First-principles data

Calculations on potassium nickel phosphate (KNiPO₄) in Pna2₁, #33 with r2SCAN+U shifted to the HSE06 gap yield a refractive index at 589 nm (along a) of 1.62, a refractive index at 589 nm (along b) of 1.63 and a refractive index at 589 nm (along c) of 1.65.
With r2SCAN+rVV10 shifted to the HSE06 gap, we obtain for Tl₃Ba₂UTe₆ in C2/m, #12 a refractive index at 589 nm (at 12° from a) of 2.96, a refractive index at 589 nm (along b) of 3.04 and a refractive index at 589 nm (at 31° from c) of 3.14.
With r2SCAN+rVV10 shifted to the HSE06 gap, we obtain for CsLiHfSe₃ in P2₁/m, #11 a refractive index at 589 nm (at 16° from a) of 2.44, a refractive index at 589 nm (at 39° from c) of 2.66 and a refractive index at 589 nm (along b) of 3.01.
With r2SCAN shifted to the HSE06 gap + spin-orbit coupling, we obtain for Bi₄SnS₇ in P2₁/m, #11 a refractive index at 589 nm (perpendicular to the ab plane) of 4.02, a refractive index at 589 nm (along a) of 4.74 and a refractive index at 589 nm (along b) of 5.06.
With r2SCAN shifted to the HSE06 gap, we obtain for Tl₂BaP₄O₁₂ in I-4, #82 a refractive index at 589 nm (across c) of 1.71 and a refractive index at 589 nm (along c) of 1.74.
With r2SCAN+rVV10 shifted to the HSE06 gap, we obtain for C₁₄H₁₄Br₂N₄Pb in P2/c, #13 a refractive index at 589 nm (along b) of 1.74, a refractive index at 589 nm (at 12° from c) of 1.84 and a refractive index at 589 nm (at 40° from a) of 2.15.
Calculations on Tl₂USe₂S₂ in Immm, #71 with r2SCAN+rVV10 shifted to the HSE06 gap yield a refractive index at 589 nm (along a) of 3.45, a refractive index at 589 nm (along b) of 3.27 and a refractive index at 589 nm (along c) of 3.27.
Calculations on HgGaPaO₅ in C2/c, #15 with r2SCAN shifted to the HSE06 gap yield a refractive index at 589 nm (at 54° from a) of 1.88, a refractive index at 589 nm (at 26° from c) of 1.94 and a refractive index at 589 nm (along b) of 2.07.
Calculations on Na₂Tl₃InBr₆ in C2/m, #12 with r2SCAN+rVV10 shifted to the HSE06 gap yield a refractive index at 589 nm (at 24° from a) of 2.25, a refractive index at 589 nm (along b) of 2.25 and a refractive index at 589 nm (at 11° from c) of 2.29.
With r2SCAN+rVV10 shifted to the HSE06 gap, we obtain for C₁₅H₁₁NO₃S in P-1, #2 a refractive index at 589 nm (at 51° from a) of 1.71, a refractive index at 589 nm (at 25° from b) of 1.93 and a refractive index at 589 nm (at 26° from c) of 1.97.
With r2SCAN+rVV10 shifted to the HSE06 gap, we obtain for Be₂Te₇Cl₆ in Pnnm, #58 a refractive index at 589 nm (along a) of 4.01, a refractive index at 589 nm (along b) of 2.64 and a refractive index at 589 nm (along c) of 3.77.
With r2SCAN shifted to the HSE06 gap, we obtain for CuPS₃ in C2/m, #12 a refractive index at 589 nm (along b) of 2.53, a refractive index at 589 nm (at 51° from c) of 2.74 and a refractive index at 589 nm (at 16° from a) of 2.88.
With r2SCAN shifted to the HSE06 gap, we obtain for Li3Rh2NpS6 in C2/m a refractive index at 589 nm (at 5° from a) of 2.93, a refractive index at 589 nm (along b) of 3.02 and a refractive index at 589 nm (nearly perpendicular to the ab plane) of 2.85.
Calculations on CdRu₂O₆ in P-31m, #162 with r2SCAN shifted to the HSE06 gap yield a refractive index at 589 nm (across c) of 3.65 and a refractive index at 589 nm (along c) of 2.99.
Calculations on SrCuCoF₆ in C2, #5 with r2SCAN+U shifted to the HSE06 gap yield a refractive index at 589 nm (at 29° from c) of 1.46, a refractive index at 589 nm (at 31° from a) of 1.50 and a refractive index at 589 nm (along b) of 1.50.
Calculations on C₂₄H₃₂FeN₈O₄ in P-1, #2 with r2SCAN+rVV10 shifted to the HSE06 gap yield a refractive index at 589 nm (nearly perpendicular to the ac plane) of 1.57, a refractive index at 589 nm (at 10° from a) of 1.81 and a refractive index at 589 nm (at 10° from c) of 1.86.